zinc-blende boron nitride, N interstitial, charge 0, spin 1/2, about D2 symmetry, nucleus: B with 4 N at 1.54 to 1.58 Å, 2.5 Å from the atom with the most spin, mean of 4 alike
functional: HSE06 hybrid DFT
remark: in a test radical the isotropic part was over 25% off the all-electron value
boron-11 hyperfine tensor eigenvalue closest to zero: -0.22 MHz
intermediate-magnitude principal value of the ¹¹B hyperfine tensor: -0.54 MHz
principal ¹¹B hyperfine coupling constant with the largest absolute value: 2.38 MHz
core spin-polarisation contribution to the ¹¹B Fermi contact term: 0.08 MHz

gaseous GaH2Et, name: ethyldihydridogallium
functional: CCSD(T)//ωB97X-D3(BJ)
remark: not checked against measurements
adiabatic ionisation potential (AIP): 8.85 eV
AEA: 0.16 eV
vertical photodetachment energy of the anion: 0.79 eV

wurtzite BeO in P63mc, Mg on Be's site, neutral, averaged over directions
functional: r2SCAN + T-matrix and Boltzmann transport
remark: this method missed its lab check
lattice heat conductivity for 1 × 10¹⁷ defects per cubic centimetre at 300 K: 353 W m-1 K-1
κ_ph (T = 300 K, n_def = 1 × 10¹⁸ cm⁻³): 350 W m-1 K-1
300 K lattice thermal conductivity at a defect density of 1E19 cm-3: 321 W m-1 K-1
k_ph (300 K, defect conc. 1e20 cm⁻³): 199 W m-1 K-1
phonon thermal conductivity at 300 K and a defect density of 1 × 10²¹ cm⁻³: 71.2 W m-1 K-1

CH2N on Al/Ir-terminated IrAl(110)
functional: rev-vdW-DF2
smallest bond length between C of the adsorbate and Ir of the surface: 2.22 angstrom
smallest bond length between N of the adsorbate and Al of the surface: 1.87 angstrom
smallest bond length between N of the adsorbate and Ir of the surface: 2.09 angstrom
maximum C-H bond length within the adsorbate: 1.10 angstrom
r(C–N) within the adsorbate: 1.37 angstrom

reaction 1/2 [RhCl(PF3)2]2(g) + 1/10 Si2H6(g) → Rh(s) + 2 PF3(g) + 1/5 SiCl2(g) + 3/5 HCl(g)
functional: CCSD(T) with measured sublimation enthalpies
heat of reaction at 298 K (ΔH): 0.91 eV

W(110)/a-SiO2/W(110) MIM structure with 1.8 added oxygen atoms per nm², Si atom (bonded to 4 O at 1.60 to 1.65 Å; 3.3 Å into the amorphous SiO2 from the electrode's outer plane) in a stack
functional: LAK ΔSCF on r2SCAN geometries
remark: atoms' shifts narrowly missed their lab check; one small model of the interface; the stack has a lower, rebuilt form; the oxide's binding energies are probably too high
Si 2p binding energy relative to the Fermi level, calibrated to one measured line: 103.27 eV

bare non-crystalline Al2O3, surface Al atom (bonded to 5 O; 2.4 Å below the adsorbate-free surface's top heavy atom) beside intact adsorbed HfCl4, adsorbate coverage of 0.90 per nm²
functional: PBEsol ΔSCF on r2SCAN+rVV10 geometries
remark: its lab check passed, but had no case like this; one small patch, and a learned potential made the glass; its calibration, in a metal, may not carry over; at best metastable, as a reacted form is lower
Al 2p3/2 BE (vs. E_vac of the adsorbate-free surface, one-point calibration to experiment): 80.07 eV

gas-phase reaction SiCl3 → SiCl2 + Cl
functional: a collision-limit estimate on PBE0-D3(BJ)
remark: not checked against measurements
upper-limit estimate of log10(k_∞ / s⁻¹) at T = 200 °C: -15.8
upper-limit estimate of log10(k_∞ / s⁻¹) at T = 300 °C: -10.2
upper-limit estimate of log10(k_∞ / s⁻¹) at T = 400 °C: -6.3

Mo(NH2)I2* → Mo(NH)I2* + H* on the Mo/N-terminated β-Mo2N(001) surface
functional: RPBE//rev-vdW-DF2
remark: the program warned about an electronic state
forward barrier E_a,fwd, referenced to the adsorbed reactant: 1.64 eV

the gas-phase ligand exchange SiH2I2 + Al(CH3)3 → SiHI2CH3 + AlH(CH3)2
functional: PW6B95-D3(BJ)//ωB97X-D3(BJ)
remark: not checked against measurements
reaction enthalpy ΔH_r (298 K): -11.7 kJ mol⁻¹

gaseous MoHBr3
functional: ωB97M(2)//PBE0-D3(BJ)
E_BS − E_T (broken-symmetry singlet vs triplet): 34.1 kJ mol⁻¹

the gas-phase dissociative electron attachment e⁻ + SnCl3(NHtBu) → SnCl2(NHtBu)⁻ + Cl
functional: ωB97M-V//ωB97X-D3(BJ)
remark: not checked against measurements
0 K thermochemical threshold energy: 0.25 eV

the aqueous cleavage of the Si-Si bond of Si(GeH3)(SiH3)(OH)-SiH3 (a cluster model of SiGe) by water, 3 further explicit waters, in pure water, direct path with no adduct
functional: ωB97M-V/SMD//B3LYP-D4
remark: this method missed its lab check
electronic part (gas phase) of the Gibbs activation barrier at 25 °C: 145.5 kJ mol⁻¹
continuum solvation term of the activation Gibbs energy ΔG‡ at 25 °C: -85.0 kJ mol⁻¹
ΔZPE term of the free-energy barrier ΔG‡ at 25 °C: 1.6 kJ mol⁻¹
thermal correction to ΔH‡ at 25 °C (ZPE not included): -1.6 kJ mol⁻¹
entropy correction (-TΔS) to the Gibbs activation energy at 25 °C: 47.6 kJ mol⁻¹

amorphous SiO2 with a methylated surface, used as a model of SiOCH, having 2.8 Si-CH3 and 1.4 OH per square nanometer, reaction OH* + AcOH → OAc* + H2O (AcOH = acetic acid), A = 1.45 nm², P = 10 Pa
functional: transition-state theory on optB88-vdW//r2SCAN+rVV10
remark: r2SCAN+rVV10 missed its lab check on sticking probabilities; a lower, reacted state exists; one patch of a glass that a learned potential made; the slab may have a lower form
Arrhenius activation energy E_a with the adsorbed state as initial state, T = 250 °C: 0.83 eV
log k (base 10, k in s⁻¹) for the surface reaction from the adsorbed state at 250 °C: 3.7
log10 of the reverse rate constant in s⁻¹ at 250 °C: 8.2
lg of the reactive collision probability at the surface at 250 °C: -5.3

reaction Ni(EtCp)2* → Ni(cyclo[C(CHCH3)CHCHCHCH])(EtCp)* + H* on Al/Ni-terminated NiAl(110)
functional: RPBE//rev-vdW-DF2
remark: this method puts whole depositions too far uphill
ΔE_rxn (species adsorbed separately): 1.04 eV

the reaction Ti(N(CH3)2)2Cl2* + H* → Ti(N(CH3)2)2Cl* + HCl* on Si-terminated C54-TiSi2(111)
functional: rev-vdW-DF2
remark: this method puts whole depositions too far uphill
ΔE_rxn (species adsorbed separately): 1.53 eV

thermal ALD of Ir on Ir(111) from Ir(C2H4)2Cp, then chd, doses: 10 Pa for 2 s then 100 Pa for 10 s, with 5 s purges, chd: 1,3-cyclohexadiene
functional: a mean-field microkinetic model on rev-vdW-DF2 (worse than guessing on published processes)
remark: this model missed its lab check; the model has no sink for the precursor's carbon, so any that stays limits growth; self-limited growth; not yet steady
net Ir gain per ALD cycle at a substrate temperature of 200 °C: 0.49 atoms/nm²

gas-phase dissociative ionization e⁻ + InMe2F → InMe2⁺ + F + 2 e⁻
functional: PBE0-D3(BJ)//ωB97X-D3(BJ)
remark: not checked against measurements
0 K thermochemical threshold energy: 10.87 eV

bare copper(111), tetraisopropoxohafnium adsorbed, lateral cell area: 1.48 nm²
functional: transition-state theory on optB88-vdW//r2SCAN+rVV10
remark: not checked against measurements
Arrhenius activation energy of molecular desorption at 250 °C: 1.67 eV
log10 of the rate constant for non-dissociative desorption in s⁻¹ at 150 °C: -0.1
log10 of the rate constant for non-dissociative desorption in s⁻¹ at 250 °C: 3.7
log10 of the rate constant for non-dissociative desorption in s⁻¹ at 350 °C: 6.2
log10 of the rate constant for non-dissociative desorption in s⁻¹ at 450 °C: 8.1

reaction in which peracetic acid oxidizes the Si–Sn bond of the SiGeSn model cluster SiH2(OH)–SnH3 in water, alternative path (not the lowest found) via multi-step oxidation, 3 extra explicit waters, 1 M etchant
functional: PBE0-D3(BJ)/SMD//B3LYP-D4
remark: this method missed its lab check; the vibrations don't confirm a saddle
ΔG‡ at 25 °C (maximum rise in G from the reactants or any prior minimum): 73.2 kJ mol⁻¹

vacancy-compensated Be-doped Pca2₁ ZrO2, Be on 3.12% of cation sites and vacancies on 1.56% of O sites, (001) film, +2% biaxial strain, Zr31BeO63 SQS cell, single domain, axis 1 = long axis, axis 3 ∥ P (fluorite reference)
functional: r2SCAN meta-GGA
remark: not checked against measurements
effective piezoelectric coefficient d33,f of a clamped film along the film normal: -9.65 pm/V

gas-phase reaction Hf(CH3)2Cp2 + cyclo[NHSiH2NHSiH2] → Hf(NHSiH2NHSiH2(cyclo[CHCHCHCHCH]))(CH3)2Cp, second reactant: a molecular model of a silazane ring of two Si; surface modeled: silicon nitride
functional: r2SCAN-D4//ωB97X-D3(BJ)
remark: not checked against measurements; another of the model's groups binds in the highest saddle, which may lie too low; a structure keeps a stray imaginary mode; part of the path wasn't followed, so the barrier may be higher
activation enthalpy ΔH‡ at 298 K for the singlet pathway from isolated reactants: 78.3 kJ mol⁻¹

H_i defect in amorphous In-Ga oxide, cation ratio In:Ga = 1:2, -1 charge state, OH with O bonded to In×2 (2.17/2.23 Å), d(H···O) = 1.75 Å to the next O
functional: r2SCAN meta-GGA
remark: a learned potential made the glass; this method's wavenumbers just missed their lab check
harmonic wavenumber of the O–H stretching mode: 3234 cm-1
O–H distance: 0.991 angstrom
Bader net charge on hydrogen: 0.62 e

8-formula-unit SrTiO3 perovskite supercell with 1 Ba substituted for Sr, stress-free, space group P1, pseudocubic axes a ≤ b ≤ c
functional: DFT-LDA
remark: the same calculation in PBEsol on the r2SCAN+rVV10 structure missed its lab check
high-frequency dielectric constant along a: 6.36
electronic dielectric constant ε_∞ along b: 6.35
optical permittivity ε_∞ along c: 6.39

gas-phase dissociative electron attachment e⁻ + GaCl(NMe2) → Ga(NMe2) + Cl⁻
functional: CCSD(T)//ωB97X-D3(BJ)
remark: not checked against measurements
0 K thermochemical threshold energy: -1.10 eV

gaseous TeHPh, name: hydrido(phenyl)tellurium
functional: ωB97M-V//ωB97X-D3(BJ)
energy of the relaxed cation relative to the cation at the neutral geometry: -0.41 eV

isolated slab with 8 metal-atom layers built from bulk ferroelectric Pca21 Hf0.5Zr0.5O2 in the (101) orientation, polar axis along c, alternating Hf/Zr layers, 1 OH⁻ added to the positive face and 1 H⁺ to the negative face per 1×2 cell (74 Å²)
functional: r2SCAN on r2SCAN+rVV10 geometries
remark: not checked against measurements
ΔE_bulk of the parent phase relative to the m-phase (P21/c): 54.6 meV per cation

Si3Ge in the P-4m2 structure with 12.5% As occupancy of the Ge sublattice (1.5×10²¹ cm⁻³), long-range-ordered alloy, regularly spaced neutral dopants, constrained to the pristine r2SCAN cell, no SO coupling
functional: TASK on r2SCAN geometries
remark: not checked against measurements
VBM shift upon doping, with host-core alignment: -0.119 eV
fraction of spectral weight preserved at the valence band edge: 98 %
As contribution to the valence band maximum: 2.9 %
ΔE_C on doping (host-core aligned): -0.260 eV
retained spectral weight at the conduction band minimum (CBM): 92 %
CBM weight on As: 9.3 %

an isolated pair of neutral B and Ge atoms, lowest electronic state found, spin-unrestricted
functional: scalar-relativistic Hartree-Fock
remark: unlike r2SCAN's
net number of unpaired electrons at 1.4 Å: 3
net number of unpaired electrons at 1.5 Å: 3

a-In–Ga–Zn–O with cation ratio In:Ga:Zn = 2:2:1, O atom (bonded to 3 In at 2.06 to 2.10 Å), non-defective cell, melt-quench realization 1
functional: LAK on r2SCAN geometries
remark: such values missed their lab check; a learned potential made the glass
¹⁷O C_Q: 4.39 MHz

amorphous InGaZnO4, In atom (bonded to 4 O and 1 H; to 5 O without the defect; 2.00 Å from the defect) at interstitial H (charge -1; as H on metal; nearest metals Ga at 1.8 Å, In at 2.0 Å, Zn at 2.3 Å, Ga at 2.9 Å and In at 3.2 Å)
functional: LAK on r2SCAN geometries
remark: such values missed their lab check, which had only other elements; a learned potential made the glass; usually not the lowest form at this charge; includes a lasting rearrangement of the glass
QCC C_Q for In-115: 282 MHz

tetragonal (P42/nmc) Hf0.5Zr0.5O2:Mg with Mg at a cation-site fraction of 3.12% and compensating V_O at an O-site fraction of 1.56%, lattice-matched to the polar phase's (001) plane under 0% biaxial strain, own minimum-energy orientation, cation disorder from a single Zr16Hf15MgO63 SQS
functional: r2SCAN+rVV10
mean Mg charge state from Bader partitioning, positive for electron loss: 1.77 e
mean Hf charge state from Bader partitioning, positive for electron loss: 2.73 e
mean Zr charge state from Bader partitioning, positive for electron loss: 2.69 e
mean O charge state from Bader partitioning, positive for electron loss: -1.36 e